First-principles data

crystal; system; method; remark; onset of the O K-edge absorption (where the cross-section reaches 0.25 Mb) [eV]; centroid of the O K-edge absorption (over 528 to 548 eV) [eV]; peak energy of the O K-edge absorption (1st of 3 peaks) [eV]; peak energy of the O K-edge absorption (2nd of 3 peaks) [eV]; peak energy of the O K-edge absorption (3rd of 3 peaks) [eV]
a-InGaZnO4 model prepared by cooling at 270 K/ps; O atom (neighbours Ga at 1.80 Å (which has 4 O), Ga at 1.88 Å (5 O), In at 2.05 Å (6 O)), quenched sample no. 4, free of defects, convolved with a 1 eV broadening function, energies calibrated on the observed peak of ZnO; r2SCAN with a full core hole; "such values missed their lab check; a learned potential made the glass"; 532.82; 538.97; 535.5; 539.0; 547.0